## CoGe4PdPt6 (Pm)
DFT-HSE06 results
remark: doubtful: it includes the strain energy of another functional's geometry
formation energy per atom: -0.42 eV per atom